Computed values

| crystal | symmetry | system | method | remark | calculated electronic band gap [eV] | lab value |
|---|---|---|---|---|---|---|
| CoPt₂AgAl₄ | Pmmm | - | GGA-PBEsol | - | 0.00 | - |
| La₄Cu₄O₄SSe₃ | P4mm | -0.8% axial strain in the [110] direction | HSE06 hybrid DFT | - | 2.77 | - |
| C₁₆H₁₀ZnN₄O₂ | P-1 | pressurized to 4 GPa | optB88-vdW | - | 2.27 | - |
| LaYSbBi | R3m | -1% axial strain in the [11-20] direction | HSE06 hybrid DFT | - | 0.00 | - |
| A15 Cr₃Pt | - | - | MN15-L | - | 0.00 | - |
| CZGeSe | Ama2 | - | GGA-PBEsol | - | 0.00 | Cu2ZnGeSe4 (tetragonal): band gap = 1.63 eV |
| PdRu | P-3m1 | - | HSEsol | - | 0.00 | - |
| LiScSn2O6 | R3 | - | GW (G₀W₀@PBEsol) | - | 4.24 | - |
| HfTiS₄ | C2/m | - | BEEF-vdW | - | 0.48 | - |
| Ga₄AlAs₃Sb₂ | Imm2 | - | r2SCAN meta-GGA | - | 0.61 | - |
| HfZr₂TiO₈ | C222 | (010) biaxial strain, ε = +1.5% | MS2 | - | 3.20 | - |
| bismuth selenide bromide | P2₁/m | at the lattice parameters of BiSeI | HSE06+D3 | - | 1.91 | unstrained BiSeBr (Pnma): optical gap = 1.5 eV (light polarised E parallel to c) |
| C₇H₁₁NO₅ | P-1 | -1% axial strain in the [010] direction | r2SCAN meta-GGA | - | 2.98 | - |
| Cr3Si-type Nb₃Si | - | - | HSE06 hybrid DFT | - | 0.00 | band gap = 0 eV (A15, a metal, no gap) |
| W2NbS2Se2Te2 | P3m1 | - | HSE06+D3(BJ) | - | 0.00 | - |
| Sc3GaAl4N8 | Cm | +2% biaxial strain in the (010) plane, other dimensions held | HSE06 hybrid DFT | - | 4.18 | - |
| C₂H₈ClNOSn | P-1 | - | rVV10 | - | 3.06 | - |
| VPtGa | Cmcm | -3% axial strain in the [010] direction | HSE12s | - | 0.00 | - |
| TiAu₂ | I4/mmm | (110) biaxial strain, ε = -1.5% | AM05 | - | 0.00 | - |
| mercury(II) selenide | P6₃/mmc | - | HSE06 hybrid DFT | - | 0.00 | HgSe (F-43m): band gap = 0.0 eV (zero-gap material) |
| ytterbium dibromide | Pnnm | - | SOGGA11-X | 4f levels left out | 7.42 | - |
| Ti8CoZn3 | P4/mmm | +4.5% shear strain between [110] and [001] | r2SCAN meta-GGA | - | 0.00 | - |
| NbRhPtPd | P4mm | at the lattice parameters of CrRhPtPd | HSE06 hybrid DFT | - | 0.00 | - |
| AuAgIn₂ | P3m1 | at the lattice parameters of AuCuIn₂ | GGA-PBEsol | - | 0.00 | - |